HISS + transition-state theory with r2SCAN prefactors gives one H substituting for O in amorphous In-Ga-Zn oxide (In:Ga:Zn = 10:1:1) (mean value over the sites) (remark: a learned potential made the glass; not checked against measurements; in r2SCAN it would probably ionise first at some sites) a log10 k_hop(100 °C) in s⁻¹, minimum-E_a transfer of H from a metal cation to a lattice oxygen giving OH, charge state +1 of -3.6, a log10 k_hop(250 °C) in s⁻¹, minimum-E_a transfer of H from a metal cation to a lattice oxygen giving OH, charge state +1 of 1.2 and a log10 k_hop(400 °C) in s⁻¹, minimum-E_a transfer of H from a metal cation to a lattice oxygen giving OH, charge state +1 of 3.9.
HSE06 (relaxed in HSE06) + transition-state theory with r2SCAN prefactors gives V_O filled by one H in low-density amorphous InGaZnO4 (mass density 5.53 g/cm³) (mean value over the sites) (remark: a learned potential made the glass; not checked against measurements) a log10 k_hop(100 °C) in s⁻¹, minimum-E_a transfer of H from a metal cation to a lattice oxygen giving OH, charge state +1 of -0.9, a log10 k_hop(250 °C) in s⁻¹, minimum-E_a transfer of H from a metal cation to a lattice oxygen giving OH, charge state +1 of 3.1 and a log10 k_hop(400 °C) in s⁻¹, minimum-E_a transfer of H from a metal cation to a lattice oxygen giving OH, charge state +1 of 5.4.
r2SCAN + transition-state theory predicts that one H substituting for O in amorphous In-Ga-Zn oxide (In:Ga:Zn = 3:1:1) (mean value over the sites) (remark: a learned potential made the glass; not checked against measurements; in r2SCAN it would probably ionise first at some sites) has a log₁₀ Γ (Γ in s⁻¹), minimum-barrier H hop between metal sites, charge +1, T = 100 °C of -5.3, a log₁₀ Γ (Γ in s⁻¹), minimum-barrier H hop between metal sites, charge +1, T = 250 °C of 0.1 and a log₁₀ Γ (Γ in s⁻¹), minimum-barrier H hop between metal sites, charge +1, T = 400 °C of 3.0.
HISS + transition-state theory with r2SCAN prefactors gives interstitial H in non-crystalline Ga-Zn oxide of metal ratio Ga:Zn = 5:1 (mean value over the sites) (remark: a learned potential made the glass; not checked against measurements) an order of magnitude (log10) of the per-second rate at which the proton moves to another O by its lowest-barrier hop at 100 °C, charge state +1 of 3.9, an order of magnitude (log10) of the per-second rate at which the proton moves to another O by its lowest-barrier hop at 250 °C, charge state +1 of 6.5 and an order of magnitude (log10) of the per-second rate at which the proton moves to another O by its lowest-barrier hop at 400 °C, charge state +1 of 7.9.
HISS + transition-state theory with r2SCAN prefactors predicts that interstitial H in amorphous Ga-Zn oxide (Ga:Zn = 1:1) (mean over sites) (remark: a learned potential made the glass; not checked against measurements) has an order of magnitude (log10) of the per-second rate at which the proton moves to another O by its lowest-barrier hop at 100 °C, charge state +1 of 2.6, an order of magnitude (log10) of the per-second rate at which the proton moves to another O by its lowest-barrier hop at 250 °C, charge state +1 of 5.5 and an order of magnitude (log10) of the per-second rate at which the proton moves to another O by its lowest-barrier hop at 400 °C, charge state +1 of 7.2.
HISS + transition-state theory with r2SCAN prefactors predicts that interstitial H in non-crystalline In-Zn oxide of metal ratio In:Zn = 1:1 (mean value over the sites) (remark: a learned potential made the glass; not checked against measurements) has an order of magnitude (log10) of the per-second rate at which the proton moves to another O by its lowest-barrier hop at 100 °C, charge state +1 of 3.7, an order of magnitude (log10) of the per-second rate at which the proton moves to another O by its lowest-barrier hop at 250 °C, charge state +1 of 6.3 and an order of magnitude (log10) of the per-second rate at which the proton moves to another O by its lowest-barrier hop at 400 °C, charge state +1 of 7.7.
HSE06 (relaxed in HSE06) + transition-state theory with r2SCAN prefactors predicts that an O vacancy holding one H in amorphous Ga-Zn oxide (Ga:Zn = 1:2) (mean over sites) (remark: a learned potential made the glass; not checked against measurements) has a log10 k_hop(100 °C) in s⁻¹, minimum-E_a transfer of H from a metal cation to a lattice oxygen giving OH, charge state +1 of -3.3, a log10 k_hop(250 °C) in s⁻¹, minimum-E_a transfer of H from a metal cation to a lattice oxygen giving OH, charge state +1 of 1.3 and a log10 k_hop(400 °C) in s⁻¹, minimum-E_a transfer of H from a metal cation to a lattice oxygen giving OH, charge state +1 of 4.0.
HSE06 (relaxed in HSE06) + transition-state theory with r2SCAN prefactors gives one H substituting for O in amorphous In-Sn-Zn oxide (In:Sn:Zn = 3:1:2) (mean value over the sites) (remark: a learned potential made the glass; not checked against measurements; in r2SCAN it would probably ionise first at some sites) a log10 k_hop(100 °C) in s⁻¹, minimum-E_a transfer of H from a metal cation to a lattice oxygen giving OH, charge state +1 of -1.1, a log10 k_hop(250 °C) in s⁻¹, minimum-E_a transfer of H from a metal cation to a lattice oxygen giving OH, charge state +1 of 2.9 and a log10 k_hop(400 °C) in s⁻¹, minimum-E_a transfer of H from a metal cation to a lattice oxygen giving OH, charge state +1 of 5.3.
HISS + transition-state theory with r2SCAN prefactors predicts that interstitial H in amorphous In-Zn oxide (In:Zn = 2:1) (mean over sites) (remark: a learned potential made the glass; not checked against measurements; only 9 of 32 sites gave a value; in r2SCAN it would probably ionise first at most sites; a larger cell would probably lower r2SCAN's barrier at most sites) has a log10 k_hop(100 °C) in s⁻¹, minimum-E_a transfer of H from a metal cation to a lattice oxygen giving OH, charge state -1 of -5.3, a log10 k_hop(250 °C) in s⁻¹, minimum-E_a transfer of H from a metal cation to a lattice oxygen giving OH, charge state -1 of 0.1 and a log10 k_hop(400 °C) in s⁻¹, minimum-E_a transfer of H from a metal cation to a lattice oxygen giving OH, charge state -1 of 3.2.
DD-PBE0 + transition-state theory with r2SCAN prefactors gives V_OH defect (one H inside an O vacancy) in amorphous Ga2O3 (mean value over the sites) (remark: a learned potential made the glass; not checked against measurements) a log₁₀ Γ (Γ in s⁻¹), minimum-barrier H hop between metal sites, charge +1, T = 100 °C of -8.8, a log₁₀ Γ (Γ in s⁻¹), minimum-barrier H hop between metal sites, charge +1, T = 250 °C of -2.4 and a log₁₀ Γ (Γ in s⁻¹), minimum-barrier H hop between metal sites, charge +1, T = 400 °C of 1.1.
r2SCAN + transition-state theory gives V_O in a-Ga-Zn-O (Ga:Zn = 1:5) (mean value over the sites) (remark: a learned potential made the glass; not checked against measurements) a log10 vacancy hopping rate [s⁻¹], lowest-E_a jump, charge +2, 100 °C of 2.9, a log10 vacancy hopping rate [s⁻¹], lowest-E_a jump, charge +2, 250 °C of 5.8 and a log10 vacancy hopping rate [s⁻¹], lowest-E_a jump, charge +2, 400 °C of 7.5.
HSE06 (relaxed in HSE06) + transition-state theory with r2SCAN prefactors gives an O vacancy holding two H in amorphous In-Ga-Zn oxide (In:Ga:Zn = 2:1:2) (mean over sites) (remark: a learned potential made the glass; not checked against measurements) a log₁₀ Γ (Γ in s⁻¹), minimum-barrier H hop between metal sites, charge 0, T = 100 °C of 5.4, a log₁₀ Γ (Γ in s⁻¹), minimum-barrier H hop between metal sites, charge 0, T = 250 °C of 7.6 and a log₁₀ Γ (Γ in s⁻¹), minimum-barrier H hop between metal sites, charge 0, T = 400 °C of 8.8.
r2SCAN + transition-state theory gives molecular H2 trapped interstitially in an amorphous In/Ga/Zn oxide, In:Ga:Zn = 1:1:4 (average over sites adjacent to voids) (remark: a learned potential made the glass; not checked against measurements) a log10 rate constant (s⁻¹) for the lowest-barrier conversion of H2 into one metal-bound H and a hydroxyl, q = 0, T = 100 °C of 7.8, a log10 rate constant (s⁻¹) for the lowest-barrier conversion of H2 into one metal-bound H and a hydroxyl, q = 0, T = 250 °C of 9.0 and a log10 rate constant (s⁻¹) for the lowest-barrier conversion of H2 into one metal-bound H and a hydroxyl, q = 0, T = 400 °C of 9.7.
r2SCAN + transition-state theory gives interstitial H in amorphous In-Ga-Zn oxide (In:Ga:Zn = 1:1:2) (mean over sites) (remark: a learned potential made the glass; not checked against measurements; in r2SCAN it would probably ionise first at some sites) a log₁₀ Γ (Γ in s⁻¹), minimum-barrier H hop between metal sites, charge -1, T = 100 °C of 3.0, a log₁₀ Γ (Γ in s⁻¹), minimum-barrier H hop between metal sites, charge -1, T = 250 °C of 5.9 and a log₁₀ Γ (Γ in s⁻¹), minimum-barrier H hop between metal sites, charge -1, T = 400 °C of 7.5.
HISS + transition-state theory with r2SCAN prefactors predicts that V_O in a-In-Ga-Zn-O (In:Ga:Zn = 1:3:2) (mean value over the sites) (remark: a learned potential made the glass; not checked against measurements; in r2SCAN it would probably ionise first at most sites; a larger cell would probably lower r2SCAN's barrier at some sites) has a log10 vacancy hopping rate [s⁻¹], lowest-E_a jump, charge 0, 100 °C of -7.1, a log10 vacancy hopping rate [s⁻¹], lowest-E_a jump, charge 0, 250 °C of -1.2 and a log10 vacancy hopping rate [s⁻¹], lowest-E_a jump, charge 0, 400 °C of 2.1.
HSE06 + transition-state theory with r2SCAN prefactors predicts that V_O in a-In-Zn-O (In:Zn = 1:3) (mean value over the sites) (remark: a learned potential made the glass; not checked against measurements) has a log10 vacancy hopping rate [s⁻¹], lowest-E_a jump, charge +2, 100 °C of 5.4, a log10 vacancy hopping rate [s⁻¹], lowest-E_a jump, charge +2, 250 °C of 7.6 and a log10 vacancy hopping rate [s⁻¹], lowest-E_a jump, charge +2, 400 °C of 8.8.
HSE06 (relaxed in HSE06) + transition-state theory with r2SCAN prefactors predicts that an H at an O vacancy site in amorphous In Zn oxide with In and Zn in the atomic ratio 1:2 (mean value over the sites) (remark: a learned potential made the glass; not checked against measurements; in r2SCAN it would probably ionise first at some sites) has a log10 k_hop(100 °C) in s⁻¹, minimum-E_a transfer of H from a metal cation to a lattice oxygen giving OH, charge state +1 of -3.1, a log10 k_hop(250 °C) in s⁻¹, minimum-E_a transfer of H from a metal cation to a lattice oxygen giving OH, charge state +1 of 1.5 and a log10 k_hop(400 °C) in s⁻¹, minimum-E_a transfer of H from a metal cation to a lattice oxygen giving OH, charge state +1 of 4.1.
r2SCAN + transition-state theory predicts that one H substituting for O in amorphous In-Ga-Zn oxide (In:Ga:Zn = 3:1:2) (mean value over the sites) (remark: a learned potential made the glass; not checked against measurements; in r2SCAN it would probably ionise first at some sites) has a log₁₀ Γ (Γ in s⁻¹), minimum-barrier H hop between metal sites, charge +1, T = 100 °C of -8.4, a log₁₀ Γ (Γ in s⁻¹), minimum-barrier H hop between metal sites, charge +1, T = 250 °C of -2.4 and a log₁₀ Γ (Γ in s⁻¹), minimum-barrier H hop between metal sites, charge +1, T = 400 °C of 1.0.
DD-PBE0 + transition-state theory with r2SCAN prefactors predicts that an O vacancy holding two H in amorphous In-Ga oxide (In:Ga = 2:1) (mean over sites) (remark: a learned potential made the glass; not checked against measurements; only 4 of 8 sites gave a value; in r2SCAN it would probably ionise first at some sites) has a log₁₀(k/s⁻¹), 2 M–H → M–H + hydroxyl via the lowest barrier, charge state 0, 100 °C of -3.8, a log₁₀(k/s⁻¹), 2 M–H → M–H + hydroxyl via the lowest barrier, charge state 0, 250 °C of 1.1 and a log₁₀(k/s⁻¹), 2 M–H → M–H + hydroxyl via the lowest barrier, charge state 0, 400 °C of 3.8.
HSE06 + transition-state theory with r2SCAN prefactors predicts that an interstitial H2 molecule in a-GaZnO with Ga:Zn = 2:1 (average over sites adjacent to voids) (remark: a learned potential made the glass; not checked against measurements) has a log10 k for the minimum-barrier hop of H2 to a new site (k in s⁻¹), q = 0, at 100 °C of 0.9, a log10 k for the minimum-barrier hop of H2 to a new site (k in s⁻¹), q = 0, at 250 °C of 4.1 and a log10 k for the minimum-barrier hop of H2 to a new site (k in s⁻¹), q = 0, at 400 °C of 5.8.
HISS + transition-state theory with r2SCAN prefactors predicts that amorphous In2O3 containing an H_i defect (mean value over the sites) (remark: a learned potential made the glass; not checked against measurements; in r2SCAN it would probably ionise first at most sites; a larger cell would probably lower r2SCAN's barrier at some sites) has a log₁₀ Γ (Γ in s⁻¹), minimum-barrier H hop between metal sites, charge -1, T = 100 °C of 1.7, a log₁₀ Γ (Γ in s⁻¹), minimum-barrier H hop between metal sites, charge -1, T = 250 °C of 5.0 and a log₁₀ Γ (Γ in s⁻¹), minimum-barrier H hop between metal sites, charge -1, T = 400 °C of 6.8.
r2SCAN + transition-state theory gives V_O in a-In-Ga-O (In:Ga = 1:5) (mean value over the sites) (remark: a learned potential made the glass; not checked against measurements) a log10 vacancy hopping rate [s⁻¹], lowest-E_a jump, charge +2, 100 °C of 3.7, a log10 vacancy hopping rate [s⁻¹], lowest-E_a jump, charge +2, 250 °C of 6.4 and a log10 vacancy hopping rate [s⁻¹], lowest-E_a jump, charge +2, 400 °C of 7.9.
DD-PBE0 + transition-state theory with r2SCAN prefactors predicts that H at an interstitial site in amorphous In-Ga-Zn oxide (In:Ga:Zn = 1:2:1 at. ratio) (mean value over the sites) (remark: a learned potential made the glass; not checked against measurements; only 14 of 32 sites gave a value; in r2SCAN it would probably ionise first at some sites; a larger cell would probably lower r2SCAN's barrier at some sites) has a log10 k_hop(100 °C) in s⁻¹, minimum-E_a transfer of H from a metal cation to a lattice oxygen giving OH, charge state -1 of -2.4, a log10 k_hop(250 °C) in s⁻¹, minimum-E_a transfer of H from a metal cation to a lattice oxygen giving OH, charge state -1 of 2.0 and a log10 k_hop(400 °C) in s⁻¹, minimum-E_a transfer of H from a metal cation to a lattice oxygen giving OH, charge state -1 of 4.5.
HSE06 (relaxed in HSE06) + transition-state theory with r2SCAN prefactors predicts that an O vacancy holding two H in amorphous In-Ga-Zn oxide (In:Ga:Zn = 1:4:1) (mean over sites) (remark: a learned potential made the glass; not checked against measurements) has a log₁₀(k/s⁻¹), 2 M–H → M–H + hydroxyl via the lowest barrier, charge state 0, 100 °C of -0.5, a log₁₀(k/s⁻¹), 2 M–H → M–H + hydroxyl via the lowest barrier, charge state 0, 250 °C of 3.4 and a log₁₀(k/s⁻¹), 2 M–H → M–H + hydroxyl via the lowest barrier, charge state 0, 400 °C of 5.6.
HISS + transition-state theory with r2SCAN prefactors predicts that one H substituting for O in amorphous In-Ga-Zn oxide (In:Ga:Zn = 3:2:1) (mean value over the sites) (remark: a learned potential made the glass; not checked against measurements; in r2SCAN it would probably ionise first at some sites) has a log10 k_hop(100 °C) in s⁻¹, minimum-E_a transfer of H from a metal cation to a lattice oxygen giving OH, charge state +1 of -5.8, a log10 k_hop(250 °C) in s⁻¹, minimum-E_a transfer of H from a metal cation to a lattice oxygen giving OH, charge state +1 of -0.4 and a log10 k_hop(400 °C) in s⁻¹, minimum-E_a transfer of H from a metal cation to a lattice oxygen giving OH, charge state +1 of 2.7.
DD-PBE0 + transition-state theory with r2SCAN prefactors gives an O vacancy in amorphous In-Ga-Zn oxide (In:Ga:Zn = 2:1:1) (mean over sites) (remark: a learned potential made the glass; not checked against measurements) a log10 vacancy hopping rate [s⁻¹], lowest-E_a jump, charge +2, 100 °C of 4.4, a log10 vacancy hopping rate [s⁻¹], lowest-E_a jump, charge +2, 250 °C of 6.7 and a log10 vacancy hopping rate [s⁻¹], lowest-E_a jump, charge +2, 400 °C of 8.1.
HSE06 (relaxed in HSE06) + transition-state theory with r2SCAN prefactors gives an O vacancy holding two H in amorphous In-Ga oxide (In:Ga = 3:1) (mean over sites) (remark: a learned potential made the glass; not checked against measurements; only 4 of 8 sites gave a value; a larger cell would probably lower r2SCAN's barrier at most sites) a log10 hop frequency per second over the lowest barrier taking two H bonded to metals to H2, charge 0, 100 °C of -2.3, a log10 hop frequency per second over the lowest barrier taking two H bonded to metals to H2, charge 0, 250 °C of 2.2 and a log10 hop frequency per second over the lowest barrier taking two H bonded to metals to H2, charge 0, 400 °C of 4.7.
r2SCAN + transition-state theory predicts that a V_O filled by two H in amorphous In-Zn-O, In:Zn = 5:1 (mean value over the sites) (remark: a learned potential made the glass; not checked against measurements) has a log₁₀ Γ (Γ in s⁻¹), minimum-barrier H hop between metal sites, charge 0, T = 100 °C of 3.6, a log₁₀ Γ (Γ in s⁻¹), minimum-barrier H hop between metal sites, charge 0, T = 250 °C of 6.4 and a log₁₀ Γ (Γ in s⁻¹), minimum-barrier H hop between metal sites, charge 0, T = 400 °C of 7.9.
HSE06 (relaxed in HSE06) + transition-state theory with r2SCAN prefactors gives an O vacancy that has trapped two H in amorphous In–Ga–Zn oxide of composition In:Ga:Zn = 2:1:3 (mean value over the sites) (remark: a learned potential made the glass; not checked against measurements) a log₁₀ Γ (Γ in s⁻¹), minimum-barrier H hop between metal sites, charge 0, T = 100 °C of 2.0, a log₁₀ Γ (Γ in s⁻¹), minimum-barrier H hop between metal sites, charge 0, T = 250 °C of 5.2 and a log₁₀ Γ (Γ in s⁻¹), minimum-barrier H hop between metal sites, charge 0, T = 400 °C of 6.9.
HISS + transition-state theory with r2SCAN prefactors predicts that H at an interstitial site in amorphous In-Ga-Zn oxide (In:Ga:Zn = 5:1:6 at. ratio) (mean value over the sites) (remark: a learned potential made the glass; not checked against measurements; only 8 of 28 sites gave a value; in r2SCAN it would probably ionise first at some sites; a larger cell would probably lower r2SCAN's barrier at most sites) has a log10 k_hop(100 °C) in s⁻¹, minimum-E_a transfer of H from a metal cation to a lattice oxygen giving OH, charge state -1 of -4.5, a log10 k_hop(250 °C) in s⁻¹, minimum-E_a transfer of H from a metal cation to a lattice oxygen giving OH, charge state -1 of 0.6 and a log10 k_hop(400 °C) in s⁻¹, minimum-E_a transfer of H from a metal cation to a lattice oxygen giving OH, charge state -1 of 3.4.
HSE06 (relaxed in HSE06) + transition-state theory with r2SCAN prefactors predicts that molecular H2 trapped interstitially in an amorphous In/Ga/Zn oxide, In:Ga:Zn = 2:2:1 (average over sites adjacent to voids) (remark: a learned potential made the glass; not checked against measurements) has a log10 k for the minimum-barrier hop of H2 to a new site (k in s⁻¹), q = 0, at 100 °C of 2.6, a log10 k for the minimum-barrier hop of H2 to a new site (k in s⁻¹), q = 0, at 250 °C of 5.5 and a log10 k for the minimum-barrier hop of H2 to a new site (k in s⁻¹), q = 0, at 400 °C of 7.0.